First-principles data

Calculations on substitutional Si on the B site neighboring substitutional O on the N site (Si_B–O_N) in h-boron nitride (P6_3/mmc, No. 194) (at the measured lattice, charge +1, spin 1/2, about Cs symmetry, nucleus: O with 2 B at 1.47 Å and 1 Si at 1.75 Å, part of the defect, 1.75 Å from the atom with the most spin) with HSE06 hybrid DFT yield a smallest-magnitude principal value of the ¹⁷O hyperfine tensor of -63.5 MHz, an oxygen-17 hyperfine interaction tensor eigenvalue with the middle absolute value of -64.1 MHz, a ¹⁷O principal hyperfine coupling constant (largest in magnitude) of -94.8 MHz and a core-polarization contribution to the ¹⁷O isotropic hyperfine coupling constant of 7.20 MHz.
With PBE0-D3(BJ) on r2SCAN+rVV10 geometries, we obtain for the reaction Sn-O + H2O → Sn-OH + H-O of one molecule with one Sn-O bond in amorphous SnO2 (at one 2.22 Å bond picked as typical, with the attacked Sn bonded to 7 O, and the leaving O to 3 Sn at angles of 113° and 139° to the bond) (remark: barely checked against measurements; a learned potential made the glass; probably about 0.2 eV too low, to judge by coupled cluster on molecules; the search is unsure in glasses with a metal; the attacked bond doesn't fully break) a ΔE‡ (relative to the separated gas molecule and glass) of 2.08 eV.
With ωB97M-V/SMD//B3LYP-D4 with no outer waters, we obtain for the aqueous half-reaction [GeCl(OH)3] + 2 H⁺ + 2 e⁻ ⇌ [GeCl(OH)(H2O)2] (remark: this method missed its lab check; the method's mean absolute error on like measurements is 0.49 V) a standard reduction potential vs. SHE of -0.24 V.
With PBEsol on HSE06 geometries, we obtain for S on Ge's site next to interstitial O in diamond-cubic Ge (Fd-3m) (at the measured lattice, charge +1, spin 1/2, about C1 symmetry, nucleus: Ge with 3 Ge at 2.43 to 2.45 Å, with the most spin) (remark: the isotropic part lacks core polarization) an isotropic ⁷³Ge hyperfine constant of -103 MHz and a ⁷³Ge axial hyperfine parameter b (defined by A∥ = a + 2b) of -12.5 MHz.
Calculations on the aqueous cleavage of the Si-Sb bond of SiH2(OH)-SbH2 (a cluster model of antimony-doped silicon) by water (helped by NH3) (1 M etchant, 3 more waters treated explicitly, associative channel) with ωB97M-V/C-PCM//B3LYP-D4 (remark: this method missed its lab check; the change with temperature is unreliable) yield a log₁₀(k_TST/s⁻¹) per bond (80 °C, [etchant] = 1 M) of 3.9.
With HSE06-D3(BJ)//r2SCAN+rVV10, we obtain for the reaction Zn* + F* + Hdmae(g) → Zn(dmae)* + HF(g) (dmae = 2-dimethylaminoethoxide) at a top Zn atom (originally bonded to 5 F) on ZnF2(110) (1.65 nm² cell) (remark: not checked against measurements) a reaction energy of the ligand's uptake of -1.08 eV.
Calculations on Si-substituted α-Ga2O3 (R-3c) ([Si] = 2.6×10²¹ cm⁻³, 6.25% of Ga sites) (non-SOC calculation, ordered array of neutral impurities, host at its undoped r2SCAN lattice constants) with LAK on r2SCAN geometries (remark: not checked against measurements) yield a doped-to-undoped band velocity ratio at the Fermi surface, corrected for supercell band folding of 0.97, a Bloch character of the unfolded band at the Fermi energy of 96 %, a proportion of the band's wavefunction weight on Si sites at E = E_F of 1.3 % and a fraction of the band on the replaced host atom prior to doping, at the Fermi surface of 3.3 %.
Calculations on Ti on Zr's site next to Y on Zr's site in monoclinic ZrO2 (P21/c) (charge 0, spin 1/2, about C1 symmetry, nucleus: Y with 7 O at 2.16 to 2.47 Å, part of the defect, 4.61 Å from the atom with the most spin) with r2SCAN on HSE06 geometries (remark: a lower, rearranged state exists) yield a Voronoi atomic spin population ρ of 0.004 electrons.
With PW6B95-D3(BJ)//ωB97X-D3(BJ), we obtain for the product complex of the gas-phase protolysis Ir(acac)3 + HI → Ir(acac)2I + Hacac (singlet; Hacac: acetylacetone (enol), acac: acetylacetonate) (remark: not checked against measurements) a ΔH(298 K) relative to separated reactants of -52.1 kJ mol⁻¹.
Calculations on interstitial oxygen in amorphous indium gallium zinc oxide (In:Ga:Zn = 4:1:1) (site where it relaxes to a peroxide ion at charge 0, O bonded to In (2.15, 2.37 Å) and its partner O to In (2.15, 2.28, 2.38 Å), E_F at the conduction band bottom, against ½O2) with HSE06 (relaxed in HSE06) (remark: a learned potential made the glass; not checked against measurements, and a related check on crystals missed; one site in one model; includes a lasting rearrangement of the glass) yield a formation energy in charge state -1 of 0.25 eV and a formation energy in charge state -2 of -0.85 eV.
Calculations on Zr on Cd's site in zinc-blende CdTe (F-43m) (net spin 0 μB at charge +2 and 1 μB at charge +1) with HSE06 hybrid DFT (remark: such values missed their lab check) yield a lattice relaxation energy in charge state +2, starting from the relaxed structure of charge state +1 of 0.25 eV, a dimensionless Huang–Rhys coupling constant S for the defect relaxing in charge state +2 from its charge +1 geometry of 17, an effective phonon energy ħΩ in charge state +2, along the +2/+1 configuration coordinate of 14 meV, a lattice relaxation energy in charge state +1, starting from the relaxed structure of charge state +2 of 0.25 eV, a dimensionless Huang–Rhys coupling constant S for the defect relaxing in charge state +1 from its charge +2 geometry of 17 and an effective phonon energy ħΩ in charge state +1, along the +2/+1 configuration coordinate of 14 meV.
Calculations on Al(N(CH3)2)2(Me-amd) adsorbed on Al/Cu-terminated θ-CuAl2(101) (Me-amd: N,N'-dimethylacetamidinate) with rev-vdW-DF2 yield a shortest adsorbate-to-substrate Al–Cu bond distance of 2.34 angstrom, a minimum Al-Al bond length between adsorbate and surface of 2.92 angstrom, a shortest adsorbate-to-substrate N–Al bond distance of 2.00 angstrom, a longest intra-adsorbate Al-N bond length of 1.97 angstrom, a longest intra-adsorbate C-N bond length of 1.49 angstrom and an intramolecular C–C bond length of the adsorbed species of 1.51 angstrom.